At the PBEsol+D3 level, S$_{\mathrm{O}}$ (next to 1 Mg, 2 Sn and 1 Zn) in MgO$_8$Sn$_2$Zn$_3$ (C2/m, No. 12) (1 in 16) (remark: doubtful: it includes the strain energy of another functional's geometry) shows a ΔE$_{sub}$ of 3.02 eV. At the r²SCAN level, Al$_{\mathrm{Ga}}$ (site 2 of 2) in Ga$_3$O$_2$Sc$_9$ (P$\bar{3}$m1, No. 164) (1 in 6) shows a ΔE$_{sub}$ of 0.35 eV.